Calculated properties

Within HSE, a (11-20) slab of tin silicide SnSi3 in P3m1, trigonal (film thickness: 8.0 Å, termination: H) is found to have a theoretical direct gap Eg,dir of 2.555 eV.

Within GGA-PBEsol, a (111)-cut slab of intermetallic ZrIr3 (thickness ≈ 9 Å, Ru substituted for the outermost Ir) is found to have a vacuum work function of 4.54 eV.

Within PBE+D3(BJ), a 2D sheet of CdMoO6Te in P-421m, tetragonal (2-layer) is found to have an average nearest-neighbor distance of 1.877 Å, a thickness t measured between outermost atomic centres of 17.02 Å and a mean layer spacing of 9.126 Å.

A (001) slab of Ge6Si in C2/m, monoclinic (film thickness: 9.2 Å, termination: H) was studied in r2SCAN+rVV10, where its IP equals 4.54 eV.

The (100) surface of Au3In in Pmmn (4.7 Å film) was studied in GGA-PBEsol, where its vacuum work function equals 4.79 eV.

Within SevenNet-l3i5+D3(BJ) (machine-learned potential), Al4AsGaP4 in I-4, tetragonal is found to have an elastic tensor component C44 of 54.62 GPa, a maximum zone-centre vibrational frequency of the computational cell of 422.0 cm^-1, a mixing energy relative to GaAl4As5 and GaAl4P5 in the I-4 structure of 0.194 meV/atom, a VRH Poisson's ratio of 0.310, a Vickers hardness predicted by an empirical model of 5.948 GPa and an aggregate compressional wave velocity VP of 6.872 km s⁻¹.

Within GGA-PBE, a (001) slab of hafnium zirconium nitride HfZr2N3 in I4/mmm, tetragonal (13.6 Å thick film) is found to have a density of states within about 0.2 eV of the Fermi energy of 0.322 states/eV per atom.

Within GGA-PBEsol, AlC5Si2Ta3 in Cm, monoclinic is found to have an average distance between Si and its 3 nearest neighbours of 1.911 Å and an average distance between Al and its 3 nearest neighbours of 1.973 Å.